Simulation summary

Calculations on the reaction EtOH → C2H5O* + H* (by C-H scission; EtOH = ethanol) on Pt (111), bare (1.07 nm² supercell, gas pressure 10 Pa) with transition-state theory on optB88-vdW//r2SCAN+rVV10 (remark: r2SCAN+rVV10 missed its lab check on sticking probabilities; its electronic state is in doubt) yield a Arrhenius activation energy of the reaction from the adsorbed state (250 °C) of 0.54 eV, a log10 of the rate constant of the reaction from the adsorbed state in s⁻¹ (250 °C) of 8.0, a log10 of the reverse rate constant in s⁻¹ (250 °C) of 4.8 and a log10 of the reaction probability per collision (250 °C) of -2.6.
Calculations on Rh on Ge's site in zinc-blende GeSi [F-43m] (in the growth that favours it most, with chemical potentials relative to the elements of -1.72 eV for Rh and 0 eV for Ge) with r2SCAN with HSE06 band edges (remark: not converged with the cell's size; not checked against measurements) yield a formation energy with Fermi level at valence band top (charge -1) of 2.90 eV.
Calculations on an O atom (bonded to C and Si, and to Zn of the surface) of intact adsorbed Si(OEt)4 on pristine am-InGaZnO4 surface (θ = 0.86 nm⁻²) with PBEsol ΔSCF on r2SCAN+rVV10 geometries (remark: its lab check passed, but had no case like this; one small patch, and a learned potential made the glass; at best metastable, as a reacted form is lower) yield a core-level O 1s binding energy (from the vacuum level of the adsorbate-free surface, calibrated to one measured line) of 538.25 eV and a core-level O 1s binding-energy shift (relative to the substrate's own line) of 2.16 eV.
Calculations on anatase TiO2 with 7 Ge for Ti in 8 formula units (one quasi-random cell, stress-free, space group P-42m, the ideal anatase cell's axes a ≤ b) with DFT-PBEsol (remark: the same calculation in r2SCAN+rVV10 missed its lab check) yield a soft-mode frequency along a of 298 cm-1, a soft-mode frequency along b of 298 cm-1, a soft-mode frequency along c of 483 cm-1, a soft-mode share of the ionic permittivity along a of 0.62, a soft-mode share of the ionic permittivity along b of 0.62 and a soft-mode share of the ionic permittivity along c of 0.85.
With harmonic transition-state theory on optB88-vdW//rev-vdW-DF2, we obtain for the reaction RhO(hfac)* → Rh(hfac)* + O* on Rh(211) (hfac: hexafluoroacetylacetonate) (remark: the same calculation in rev-vdW-DF2 missed its lab check on barriers; the barrier may be far too high, as the path may not begin at the reactant's lowest pose; no saddle was found on the path) a log10 of the forward rate constant in s⁻¹ (200 °C) of 6.9, a log10 of the forward rate constant in s⁻¹ (300 °C) of 8.2, a log10 of the forward rate constant in s⁻¹ (400 °C) of 9.1 and a log10 of the backward rate constant in s⁻¹ (300 °C, per site at unit coverages) of 7.7.
Calculations on the etch step (*O)3TiF + HF(g) + H2O(g) → (*O)2TiF2···*OH + H2O(g) (HF adding across the Ti-O back bond, with H2O as the proton's relay; Ti in place of the reacting Si atom) on α-cristobalite SiO2(101) with 4.9 single silanols per nm² (1.63 nm² cell) with RPBE//r2SCAN+rVV10 (remark: r2SCAN+rVV10 missed its lab check on barriers; a better way to the gas may need less; a lower adsorbed state, with the proton already passed, may exist) yield an overall barrier (largest rise from any state to a later one, desorption included) of 0.55 eV.
Calculations on Mo(321) with adsorbed NH2N with rev-vdW-DF2 (remark: this method missed its lab check) yield a formation energy (against NH3(g) and H2(g)) of -0.24 eV.
With ωB97X-D3(BJ), we obtain for the Ni(CH2CHCH2)2 + AlCl3 → Ni(CH2CHCH2)Cl + Al(CH2CHCH2)Cl2 TS (ligand exchange, gas phase) (singlet channel, step 1 out of 2) a Al-C distance (bond that the reaction forms) of 2.14 Å and a Al-C Mayer bond order (bond that the reaction forms) of 0.60.
With PBE0-D3(BJ)//ωB97X-D3(BJ), we obtain for the dipolar dissociation (DD) channel e⁻ + SiHBr2I → I⁻ + [SiHBr2]⁺ + e⁻ (gas phase) (remark: not checked against measurements) a thermochemical threshold energy at 0 K of 7.78 eV.
With HSE06+rVV10 on r2SCAN+rVV10 geometries, we obtain for one Mn atom on free-standing monolayer 1H-MoTe2 with one Mo vacancy (remark: not checked against measurements; leaving the opening costs more) a barrier to pass through the sheet from its deepest site of 4.31 eV.
Calculations on the reaction [C4H7O]* + Ru(PhEt)(Et-chd) → [C4H7O]Ru(PhEt)* + Et-chd (Ru(PhEt)(Et-chd) = (1-ethyl-1,4-cyclohexadiene)(ethylbenzene)ruthenium) at a full inhibitor layer of butanal (bound by butanal → C4H7O* + ½ H2; 5.6 per nm²), less one molecule per cell, on TiN (100), bare (1.78 nm² supercell, gas pressure 10 Pa) with transition-state theory on rev-vdW-DF2//r2SCAN+rVV10 (remark: not checked against measurements; from a constrained structure, not a true saddle; the true top may be higher; with estimated vibrations) yield a Arrhenius activation energy of the reaction from the adsorbed state (250 °C) of 3.03 eV, a log10 of the rate constant of the reaction from the adsorbed state in s⁻¹ (250 °C) of -15.3 and a log10 of the reaction probability per collision (250 °C) of -29.9.
Calculations on the Cl dopant at the O site of amorphous In-Zn-O with cation ratio In:Zn = 1:5 (charge -1, as a chloride ion, with two electrons trapped near it, with Cl bonded to Zn at 2.39 Å, Zn at 2.46 Å, Zn at 2.51 Å, In at 2.95 Å) with DFT-r2SCAN (remark: a learned potential made the glass; the ion has left its site, so it's more like an interstitial near a neutral vacancy; in a larger cell the conduction band may take its electrons) yield a highest harmonic wavenumber of the defect's atoms, with the host held of 291 cm-1 and a Bader charge of that Cl of -0.67 e.
Calculations on 1/6[11-2](111) slip in cubic GaP (gallium phosphide) [F-43m] (slip between the narrowly spaced planes (glide set), 2×10²⁰ valence-band holes per cubic centimetre) with LDA on r2SCAN geometries (remark: not checked against measurements) yield a unstable stacking fault energy (relaxed only along the normal) of 1403 mJ/m² and a fault energy after the whole slip (relaxed only along the normal) of 40.0 mJ/m².
With DFT-PBEsol, we obtain for Hf0.5Zr0.5O2, tetragonal, S.G. P42/nmc, 6.25% of cation sites occupied by Ge (-1% biaxial strain relative to the polar phase's (001) plane, lowest-energy orientation for this phase, one Hf15Zr15Ge2O64 SQS cell) (remark: the same calculation in r2SCAN+rVV10 missed its lab check) a mean static permittivity (at fixed strain) of 45.7, a static permittivity normal to the film (at fixed strain, with its fourfold axis in the film's plane) of 58.3, a lowest principal static permittivity (at fixed strain) of 19.2, a middle principal static permittivity (at fixed strain) of 57.8 and a highest principal static permittivity (at fixed strain) of 60.2.
With DD-RSH-CAM, we obtain for Pt_Cd in zincblende cadmium telluride [F-43m] a zero phonon line (hole capture at charge -1) of 1.16 eV, a relaxation energy (hole capture at charge -1) of 0.14 eV, a mean phonon energy (hole capture at charge -1) of 18 meV, a lower bound on the Huang Rhys factor (hole capture at charge -1) of 8.0, a classical barrier to nonradiative capture (hole capture at charge -1) of 1.83 eV and an emission peak if radiative (hole capture at charge -1) of 1.01 eV.
With ωB97M-V//ωB97X-D3(BJ), we obtain for gaseous PMe (name: methylphosphorus) a P 3p share of the orbital emptied by vertical ionization of 93 %, a H 1s share of the orbital emptied by vertical ionization of 6 % and a root-mean-square radius of the orbital emptied by vertical ionization of 1.5 Å.
With RPBE//rev-vdW-DF2, we obtain for SiCl4* → SiCl3* + Cl* on Si-precovered Ni/Si-terminated NiSi(111) (2.6 Si/nm²) (slab cell with a surface area of 1.16 nm²) an energy of the transition state relative to the gas-phase reactant of 1.11 eV.
With scalar-relativistic PBE0, we obtain for a neutral Sc atom interacting with a neutral Tc atom in vacuum (state: lowest found, energy reference: free atoms) (remark: not checked against measurements) an interaction energy (0.6 Å apart) of 888.6 eV, an interaction energy (0.7 Å apart) of 522.2 eV, an interaction energy (0.8 Å apart) of 300.0 eV, an interaction energy (0.9 Å apart) of 174.4 eV, an interaction energy (1 Å apart) of 103.3 eV and an interaction energy (1.1 Å apart) of 61.39 eV.
Calculations on the reaction O-H* + MoCl5 → O-MoCl4* + HCl at a full inhibitor layer of aniline (bound by aniline + OH* → C6H6N* + H2O; 4.2 per nm²) on Cu2O(100) slab with 5.6 bridge-bonded OH per nm² (native Cu oxide model) (in-plane cell area 1.43 nm²) with rev-vdW-DF2//r2SCAN+rVV10 (remark: not checked against measurements) yield a transition-state energy (relative to the separated reactants) of 1.61 eV, a shift of the transition-state energy by the inhibitor (inhibited less uninhibited surface, each at its best site) of 3.09 eV, a reaction energy (from the separated reactants to the adsorbed products) of 0.17 eV and a reaction energy (from the separated reactants to the separated products) of 0.43 eV.
With scalar-relativistic r2SCAN, we obtain for an isolated pair of neutral Cl and Ca atoms (lowest electronic state found, relative to the separate atoms) (remark: not checked against measurements) an interaction energy (0.45 Å apart) of 1048.7 eV, an interaction energy (0.5 Å apart) of 792.0 eV, an interaction energy (0.6 Å apart) of 483.5 eV, an interaction energy (0.7 Å apart) of 316.0 eV, an interaction energy (0.8 Å apart) of 205.1 eV and an interaction energy (0.9 Å apart) of 130.3 eV.
Calculations on the gas-phase reaction SiMeCl3 + H2O → SiCl3(OH) + CH4 with r2SCAN-D4//PBE0-D3(BJ) yield a reaction enthalpy at 298 K of -93.5 kJ/mol.
With B2GP-PLYP-D3(BJ)//ωB97X-D3(BJ), we obtain for the gas-phase ion-pair formation e⁻ + AlMe2(NSi2H6) → AlMe(NSi2H6)⁺ (rearranged) + CH3⁻ + e⁻ (remark: not checked against measurements) a thermochemical threshold energy at 0 K of 9.63 eV.
With DFT-PBEsol, we obtain for the band of the scissor of GeH2 bonded to two Si (one mode per cell) at the reacting site before the step H* + H* → H2(g) (with one atom from each of two neighbouring top atoms that aren't dimerised (SiH-H and GeH-H); each site atom also has an outer H) on Si(001)-(2×1) surface covered with adsorbed hydrogen (2.4 nm² per periodic cell) (remark: not checked against measurements) an infrared intensity (per cell, field normal to the surface) of 5.4 km/mol.
With DFT-PBEsol, we obtain for tetragonal ZrO2:Y,W (P42/nmc, 12.5% Y and 6.25% W relative to all cations) (fully relaxed, single Zr26Y4W2O64 SQS) (remark: the same calculation in r2SCAN+rVV10 missed its lab check; the tetragonal cell is distorted, and is tetragonal only on average) a mean static permittivity (at fixed strain) of 36.9, a lowest principal static permittivity (at fixed strain) of 25.5, a middle principal static permittivity (at fixed strain) of 41.3 and a highest principal static permittivity (at fixed strain) of 44.1.